DFT results

Interstitial oxygen atom at a 90° Shockley partial dislocation in Si (Fd-3m) (Burgers vector 1/6⟨112⟩, line along ⟨110⟩, glide plane (111), core structure: glide set, with the double-period reconstruction, one defect per 15.4 Å of line) was studied in r²SCAN (remark: this method missed its lab check; may be wrong, to judge by measurements), where its dislocation binding energy of the defect with charge 0, positive if attractive equals 1.06 eV.